Simulation summary

Crystal  Space group  Case  Theory  Remark  Result
LiMg(NH$_{3}$)$_{2}$(BH$_{4}$)$_{3}$  No. 176  holes  HSE06+SOC  The holes are so heavy that they may hop rather than move in bands, which the calculation assumes  S (600 K, doping 1e+18 cm⁻³) 806 μV K⁻¹; S (600 K, doping 1e+19 cm⁻³) 608 μV K⁻¹; S (600 K, doping 1e+20 cm⁻³) 410 μV K⁻¹; S (600 K, doping 1e+21 cm⁻³) 218 μV K⁻¹
SrGa$_{2}$Se$_{4}$  No. 66  electrons in the conduction band  r2SCAN+SOC  -  S (600 K, doping 1e+18 cm⁻³) -459 μV K⁻¹; S (600 K, doping 1e+19 cm⁻³) -266 μV K⁻¹; S (600 K, doping 1e+20 cm⁻³) -115 μV K⁻¹
Ag$_{2}$TeS  No. 36  holes  HSE06+SOC  -  S (600 K, doping 1e+18 cm⁻³) -46 μV K⁻¹; S (600 K, doping 1e+19 cm⁻³) -38 μV K⁻¹; S (600 K, doping 1e+20 cm⁻³) 36 μV K⁻¹; S (600 K, doping 1e+21 cm⁻³) 33 μV K⁻¹
C8H4K2O4  P21/c  electrons  r2SCAN+SOC  The electrons are so heavy that they may hop rather than move in bands, which the calculation assumes  S (600 K, doping 1e+18 cm⁻³) -740 μV K⁻¹; S (600 K, doping 1e+19 cm⁻³) -541 μV K⁻¹; S (600 K, doping 1e+20 cm⁻³) -343 μV K⁻¹; S (600 K, doping 1e+21 cm⁻³) -144 μV K⁻¹
rock-salt YN  Fm-3m  electrons  HSE06+SOC  -  S (600 K, doping 1e+18 cm⁻³) -532 μV K⁻¹; S (600 K, doping 1e+19 cm⁻³) -336 μV K⁻¹; S (600 K, doping 1e+20 cm⁻³) -154 μV K⁻¹; S (600 K, doping 1e+21 cm⁻³) -44 μV K⁻¹
hexagonal GeSb2Te4  R-3m  holes  r2SCAN+SOC  The undoped crystal's own electrons and holes change the coefficient by 10 μV/K or more up to 10¹⁸ per cm³ at 300 K, up to 10¹⁹ at 600 K and up to 10²⁰ at 900 K, and the second set's often at heavier doping and lower temperature too. Those values hang on the gap, and on giving electrons and holes the same relaxation time. r2SCAN usually makes a gap too narrow. HSE06 gives these bands a gap of 0.21 eV  S (600 K, doping 1e+18 cm⁻³) 78 μV K⁻¹; S (600 K, doping 1e+19 cm⁻³) 210 μV K⁻¹; S (600 K, doping 1e+20 cm⁻³) 179 μV K⁻¹; S (600 K, doping 1e+21 cm⁻³) 61 μV K⁻¹
C$_{4}$H$_{14}$F$_{5}$InN$_{2}$  No. 72  electrons in the conduction band  r2SCAN+SOC  -  S (600 K, doping 1e+18 cm⁻³) -645 μV K⁻¹; S (600 K, doping 1e+19 cm⁻³) -447 μV K⁻¹; S (600 K, doping 1e+20 cm⁻³) -253 μV K⁻¹; S (600 K, doping 1e+21 cm⁻³) -82 μV K⁻¹
Sr$_{2}$SnO$_{4}$  No. 138  holes  r2SCAN+SOC  The holes are so heavy that they may hop rather than move in bands, which the calculation assumes  S (600 K, doping 1e+18 cm⁻³) 818 μV K⁻¹; S (600 K, doping 1e+19 cm⁻³) 620 μV K⁻¹; S (600 K, doping 1e+20 cm⁻³) 422 μV K⁻¹; S (600 K, doping 1e+21 cm⁻³) 227 μV K⁻¹
Hg2BeTe3  Cmc21  holes  r2SCAN+SOC  The undoped crystal's own electrons and holes change the coefficient by 10 μV/K or more up to 10¹⁸ per cm³ at 900 K, and the second set's often at heavier doping and lower temperature too. Those values hang on the gap, and on giving electrons and holes the same relaxation time. r2SCAN usually makes a gap too narrow. HSE06 gives these bands a gap of 0.93 eV  S (600 K, doping 1e+18 cm⁻³) 492 μV K⁻¹; S (600 K, doping 1e+19 cm⁻³) 305 μV K⁻¹; S (600 K, doping 1e+20 cm⁻³) 152 μV K⁻¹; S (600 K, doping 1e+21 cm⁻³) 46 μV K⁻¹
α-CaAlF$_{5}$  No. 15  electrons in the conduction band  r2SCAN+SOC  -  S (600 K, doping 1e+18 cm⁻³) -512 μV K⁻¹; S (600 K, doping 1e+19 cm⁻³) -316 μV K⁻¹; S (600 K, doping 1e+20 cm⁻³) -138 μV K⁻¹
Al2SbP  P-4m2  holes  HSE06+SOC  -  S (600 K, doping 1e+18 cm⁻³) 511 μV K⁻¹; S (600 K, doping 1e+19 cm⁻³) 324 μV K⁻¹; S (600 K, doping 1e+20 cm⁻³) 183 μV K⁻¹; S (600 K, doping 1e+21 cm⁻³) 99 μV K⁻¹
Y$_{2}$ZrO$_{5}$  No. 62  electrons in the conduction band  r2SCAN+SOC  -  S (600 K, doping 1e+18 cm⁻³) -555 μV K⁻¹; S (600 K, doping 1e+19 cm⁻³) -358 μV K⁻¹; S (600 K, doping 1e+20 cm⁻³) -174 μV K⁻¹; S (600 K, doping 1e+21 cm⁻³) -50 μV K⁻¹
Mg$_{2}$C$_{3}$  No. 58  holes  HSE06+SOC  -  S (600 K, doping 1e+18 cm⁻³) 689 μV K⁻¹; S (600 K, doping 1e+19 cm⁻³) 491 μV K⁻¹; S (600 K, doping 1e+20 cm⁻³) 295 μV K⁻¹; S (600 K, doping 1e+21 cm⁻³) 124 μV K⁻¹
K2TiF6  P-3m1  holes  r2SCAN+SOC  The holes are so heavy that they may hop rather than move in bands, which the calculation assumes  S (600 K, doping 1e+18 cm⁻³) 921 μV K⁻¹; S (600 K, doping 1e+19 cm⁻³) 723 μV K⁻¹; S (600 K, doping 1e+20 cm⁻³) 525 μV K⁻¹; S (600 K, doping 1e+21 cm⁻³) 326 μV K⁻¹
Ag2PdO2  Immm  holes  HSE06+SOC  -  S (600 K, doping 1e+18 cm⁻³) 679 μV K⁻¹; S (600 K, doping 1e+19 cm⁻³) 481 μV K⁻¹; S (600 K, doping 1e+20 cm⁻³) 287 μV K⁻¹; S (600 K, doping 1e+21 cm⁻³) 127 μV K⁻¹
AgSbO3  Fd-3m  holes  r2SCAN+SOC  The undoped crystal's own electrons and holes change the coefficient by 10 μV/K or more up to 10¹⁸ per cm³ at 600 K and up to 10¹⁹ at 900 K, and the second set's often at heavier doping and lower temperature too. Those values, of which some even have their sign reversed, hang on the gap, and on giving electrons and holes the same relaxation time. r2SCAN usually makes a gap too narrow. HSE06 gives these bands a gap of 2.00 eV; The holes are so heavy that they may hop rather than move in bands, which the calculation assumes  S (600 K, doping 1e+18 cm⁻³) 758 μV K⁻¹; S (600 K, doping 1e+19 cm⁻³) 658 μV K⁻¹; S (600 K, doping 1e+20 cm⁻³) 461 μV K⁻¹; S (600 K, doping 1e+21 cm⁻³) 268 μV K⁻¹